First-principles data

HISS predicts that IrZn2Ge (space group P63/mmc, hexagonal) has a density of states N(E) averaged over approximately EF ± 0.2 eV of 0.152 states/eV per atom.

DFT (PBEsol) predicts that a vanadium dioxide(010) slab (space group P-1, triclinic) (5.0 Å slab) has a density of states N(E) averaged over approximately EF ± 0.2 eV of 0.412 states/eV per atom, an electron spin polarization in an energy window around EF of 90.74 % and a largest atomic spin magnetic moment of 1.213 Bohr magnetons.

DFT (PBEsol) gives a MnFe3(110) slab (space group P4/mmm, tetragonal) (7.8 Å slab) a density of states N(E) averaged over approximately EF ± 0.2 eV of 1.189 states/eV per atom, an electron spin polarization in an energy window around EF of 16.28 % and a largest atomic spin magnetic moment of 2.464 Bohr magnetons.

r2SCAN meta-GGA predicts that a (110) film of ScPd (about 9 Å thick, with Y for the outermost Sc) has a density of states N(E) averaged over approximately EF ± 0.2 eV of 0.827 states/eV per atom.

rev-vdW-DF2 gives PtPd4Cu4 (space group I4/mmm) a density of states N(E) averaged over approximately EF ± 0.2 eV of 0.832 states/eV per atom.

HSE06 hybrid DFT gives a CaLa2Ni4Ga2(010) slab (space group C2/m, monoclinic) (6.2 Å slab) a density of states N(E) averaged over approximately EF ± 0.2 eV of 0.544 states/eV per atom.

HSE06 hybrid DFT gives a Pd2Au4In3(001) slab (space group C2/c, monoclinic) (7.6 Å slab) a density of states N(E) averaged over approximately EF ± 0.2 eV of 0.292 states/eV per atom.

HSE06 hybrid DFT gives Ta4WRu (space group P4/mmm, tetragonal) a density of states N(E) averaged over approximately EF ± 0.2 eV of 0.413 states/eV per atom.

r²SCAN+rVV10 gives a Nb2V3Fe(10-10) slab (space group P63/mmc, hexagonal) (4.3 Å slab) a density of states N(E) averaged over approximately EF ± 0.2 eV of 1.083 states/eV per atom.

HSE06 hybrid DFT gives a ScZr2Bi(110) slab (space group Cmcm, orthorhombic) (8.3 Å slab) a density of states N(E) averaged over approximately EF ± 0.2 eV of 0.843 states/eV per atom.

r²SCAN+D3(BJ)-ATM+SOC gives a Sc6Ge2PTe3(010) slab (space group C2/m, monoclinic) (17.7 Å slab) a density of states N(E) averaged over approximately EF ± 0.2 eV of 0.351 states/eV per atom.

N12 gives the (11-20) surface of PdNi5 (space group P-6m2) (3.8 Å film) a density of states N(E) averaged over approximately EF ± 0.2 eV of 1.417 states/eV per atom, an electron spin polarization in an energy window around EF of -72.06 % and a largest atomic spin magnetic moment of 0.771 Bohr magnetons.